Computed values

NaBaNiH₃ (space group P6₃/mmc)
functional: HSE
computed energy gap: 2.03 eV

Lu₂NbO₅(OH) (space group P-1)
functional: DD-r²SCANH with spin-orbit coupling
computed energy gap: 5.92 eV